With r²SCAN, we obtain for an O vacancy with added H near the interface of amorphous Al2O3 on amorphous InGa3Zn2O8 (5.2 Å into the amorphous Al2O3 from interface 1) (remark: one site in one model; a lower structure may be missing; the passivant doesn't stay bonded at the defect; not checked against measurements) a ΔE_pass relative to H₂ molecules, E_F at mid-gap of a-InGa₃Zn₂O₈ (negative = exothermic) of -1.32 eV.
Calculations on an N dangling bond (backed by two Si) with added H near the interface of SiO2 on Si3N4 (4.4 Å into the amorphous Si3N4 from interface 1) with HISS (remark: one site in one model; a lower structure may be missing; not checked against measurements) yield a ΔE_pass relative to H₂ molecules, E_F at mid-gap of a-Si₃N₄ (negative = exothermic) of -1.91 eV.
Calculations on O vacancy with 2 added H atoms near the amorphous SiO₂/amorphous InGaZnO₄ interface (0.7 Å into the amorphous InGaZnO4 from interface 2) with r²SCAN (remark: one site in one model; a lower structure may be missing; the passivant doesn't stay bonded at the defect; includes a wider rearrangement of the stack; an unsure charge correction; its depth differs with its charge; not checked against measurements) yield a ΔE_pass relative to H₂ molecules, E_F at mid-gap of a-InGaZnO₄ (negative = exothermic) of -3.02 eV.
With HSE, we obtain for a near-interfacial N DB site (backed by one Al and two Ga) with hydrogen added to it in the Al₂O₃/Al₀.₂₅Ga₀.₇₅N(0001) heterostructure (1.3 Å into the Al0.25Ga0.75N from interface 2, the N face, (000-1), of Al0.25Ga0.75N against Al2O3) (remark: one site in one model; a lower structure may be missing; not checked against measurements) a passivation energy referenced to molecular H₂ (negative = exothermic, E_F at mid-gap of Al₀.₂₅Ga₀.₇₅N) of -2.25 eV.
Calculations on Sn on In's site with added H near the interface of amorphous HfO2 on amorphous In2O3 (6.6 Å into the amorphous In2O3 from interface 1) with HISS (remark: one site in one model; not checked against measurements) yield a ΔE_pass relative to H₂ molecules, E_F at mid-gap of a-In₂O₃ (negative = exothermic) of -2.96 eV.
Calculations on an N dangling bond (backed by two Ga and one Al) with added H near the interface of SiO2 on the polar faces of Al0.25Ga0.75N (1.1 Å into the Al0.25Ga0.75N from interface 2, the N face, (000-1), of Al0.25Ga0.75N against SiO2) with r²SCAN (remark: one site in one model; a lower structure may be missing; not checked against measurements) yield a passivation energy referenced to molecular H₂ (negative = exothermic, E_F at mid-gap of Al₀.₂₅Ga₀.₇₅N) of -2.36 eV.
Calculations on the nitrogen dangling bond (two silicon neighbors) with added hydrogen close to the interface between Si₃N₄ and (001) silicon (0.6 Å into the amorphous Si3N4 from interface 2) with r²SCAN (remark: one site in one model; a lower structure may be missing; not checked against measurements) yield a passivation reaction energy referenced to molecular H₂ (E_F at Si mid-gap, negative = exothermic) of -0.89 eV.
Calculations on an In dangling bond (backed by two As and one O) with added H near the interface of HfO2 on In-terminated InAs(001) (0.2 Å into the InAs from interface 1, the upper cation-terminated (001) face of InAs against HfO2) with r²SCAN (remark: one site in one model; a lower structure may be missing; not checked against measurements) yield a passivation energy referenced to molecular H₂ (negative = exothermic, E_F at mid-gap of InAs) of 0.43 eV.
Calculations on the oxygen vacancy complexed with 2 H in the vicinity of the interface of amorphous Al₂O₃ with bixbyite-type In₂O₃(001) (2.4 Å into the bixbyite In2O3 from interface 1) with r²SCAN (remark: one site in one model; the passivant doesn't stay bonded at the defect; a nearby site is lower; a lower state of another sort isn't counted; its depth differs with its charge; not checked against measurements) yield a defect passivation energy for atom exchange with H₂ molecules at a mid-gap Fermi level in bixbyite-type In₂O₃ (negative when exothermic) of -1.51 eV.
Calculations on an O vacancy with added H near the interface of amorphous Al2O3 on amorphous In3GaZn2O8 (1.3 Å into the amorphous Al2O3 from interface 1) with HSE (remark: one site in one model; a nearby site is lower; a lower state of another sort isn't counted; a lower structure may be missing; the passivant doesn't stay bonded at the defect; includes a wider rearrangement of the stack; its depth differs with its charge; not checked against measurements) yield a ΔE_pass relative to H₂ molecules, E_F at mid-gap of a-In₃GaZn₂O₈ (negative = exothermic) of -2.71 eV.
Calculations on N on O's site with added H near the interface of amorphous HfO2 on amorphous InGaZn4O7 (2.7 Å into the amorphous InGaZn4O7 from interface 1) with HISS (remark: one site in one model; includes a wider rearrangement of the stack; the passivant doesn't stay bonded at the defect; not checked against measurements) yield a ΔE_pass relative to H₂ molecules, E_F at mid-gap of a-InGaZn₄O₇ (negative = exothermic) of -2.07 eV.
With r²SCAN, we obtain for O vacancy with 2 added H atoms near the amorphous HfO₂/amorphous InGa₃Zn₂O₈ interface (5.8 Å into the amorphous HfO2 from interface 1) (remark: one site in one model; a lower structure may be missing; the passivant doesn't stay bonded at the defect; not checked against measurements) a ΔE_pass relative to H₂ molecules, E_F at mid-gap of a-InGa₃Zn₂O₈ (negative = exothermic) of -2.97 eV.
With r²SCAN, we obtain for a Si vacancy with added 3 H near the interface of HfO2/SiO2 on Si0.75Ge0.25(001) strained to Si (3.1 Å into the Si0.75Ge0.25 from interface 1, the upper (001) face of Si0.75Ge0.25 against SiO2) (remark: one site in one model; the defect moves or rebonds away from this site; an unsure charge correction; not checked against measurements) a passivation energy referenced to molecular H₂ (negative = exothermic, E_F at mid-gap of Si₀.₇₅Ge₀.₂₅) of 1.85 eV.
Calculations on the nitrogen dangling bond (two silicon neighbors) with added hydrogen close to the interface between Si₂N₂O and (001) silicon (4.6 Å into the amorphous Si2N2O from interface 1) with HSE (remark: one site in one model; a lower structure may be missing; not checked against measurements) yield a passivation reaction energy referenced to molecular H₂ (E_F at Si mid-gap, negative = exothermic) of -1.53 eV.
Calculations on an O vacancy with added 2 H near the interface of amorphous Al2O3 on amorphous InGaZnO4 (2.4 Å into the amorphous InGaZnO4 from interface 1) with HISS (remark: one site in one model; a nearby site is lower; a lower state of another sort isn't counted; a lower structure may be missing; the passivant doesn't stay bonded at the defect; includes a wider rearrangement of the stack; not checked against measurements) yield a ΔE_pass relative to H₂ molecules, E_F at mid-gap of a-InGaZnO₄ (negative = exothermic) of -3.93 eV.
Calculations on an O vacancy with added H near the HfO₂/Si(001) interface (0.3 Å into the amorphous HfO2 from interface 1, the upper (001) face of Si against HfO2) with r²SCAN (remark: one site in one model; the defect moves or rebonds away from this site; a nearby site is lower; the passivant doesn't stay bonded at the defect; includes a wider rearrangement of the stack; not checked against measurements) yield a passivation reaction energy referenced to molecular H₂ (E_F at Si mid-gap, negative = exothermic) of -0.84 eV.
Calculations on a Si dangling bond (backed by two C and one N) with added H near the interface of nitrided SiO2 on 4H-SiC(11-20) (0.7 Å into the 4H-SiC from interface 2) with r²SCAN (remark: one site in one model; a lower structure may be missing; the same calculation in HSE06 missed its lab check) yield a ΔE_rxn of passivation by atom exchange with molecular H₂ (< 0 if exothermic, mid-gap Fermi level in 4H-SiC) of -1.60 eV.
With r²SCAN, we obtain for an N dangling bond (backed by two Si) with added H near the interface of nitrided SiO2 on Si0.75Ge0.25(110) strained to Si (0.2 Å into the Si0.75Ge0.25 from interface 2) (remark: one site in one model; the defect moves or rebonds away from this site; a lower structure may be missing; the same calculation in HSE06 missed its lab check) a passivation energy referenced to molecular H₂ (negative = exothermic, E_F at mid-gap of Si₀.₇₅Ge₀.₂₅) of -1.04 eV.
Calculations on O vacancy with 2 added H atoms near the amorphous HfO₂/amorphous In₃GaZn₂O₈ interface (0.1 Å into the amorphous HfO2 from interface 1) with HSE (remark: one site in one model; a lower structure may be missing; the passivant doesn't stay bonded at the defect; a nearby site is lower; a lower state of another sort isn't counted; not checked against measurements) yield a ΔE_pass relative to H₂ molecules, E_F at mid-gap of a-In₃GaZn₂O₈ (negative = exothermic) of -2.78 eV.
Calculations on a Ge dangling bond (backed by three O) with added H near the interface of nitrided GeO2 on Ge(001) (5.1 Å into the amorphous GeO2 from interface 1) with r²SCAN (remark: one site in one model; the defect moves or rebonds away from this site; a lower structure may be missing; not checked against measurements) yield a passivation reaction energy referenced to molecular H₂ (E_F at Ge mid-gap, negative = exothermic) of -1.24 eV.
With HSE, we obtain for an In dangling bond (backed by two P and one O) with added H near the interface of Al2O3 on In-terminated InP(001) (0.4 Å into the InP from interface 1, the upper cation-terminated (001) face of InP against Al2O3) (remark: one site in one model; includes a wider rearrangement of the stack; a lower structure may be missing; not checked against measurements) a passivation energy referenced to molecular H₂ (negative = exothermic, E_F at mid-gap of InP) of 0.16 eV.
With r²SCAN, we obtain for an O vacancy with added H near the interface of SiO2 on Si(001) (model 2) (0.8 Å into the Si from interface 1) (remark: one site in one model; the passivant doesn't stay bonded at the defect; includes a wider rearrangement of the stack; not checked against measurements) a passivation reaction energy referenced to molecular H₂ (E_F at Si mid-gap, negative = exothermic) of 0.48 eV.
Calculations on a trivalent silicon center (three Si-Si back bonds) plus added hydrogen near the (001) Si/Al₂O₃ boundary (0.6 Å into the Si from interface 2, the lower (001) face of Si against Al2O3) with r²SCAN (remark: one site in one model; a lower structure may be missing; the same calculation in HSE06 missed its lab check) yield a passivation reaction energy referenced to molecular H₂ (E_F at Si mid-gap, negative = exothermic) of -1.16 eV.
With r²SCAN, we obtain for Sn_Ga-H complex near the a-HfO₂/a-InGaZnO₄ interface (2.9 Å into the amorphous InGaZnO4 from interface 1) (remark: one site in one model; not checked against measurements) a ΔE_pass relative to H₂ molecules, E_F at mid-gap of a-InGaZnO₄ (negative = exothermic) of -1.54 eV.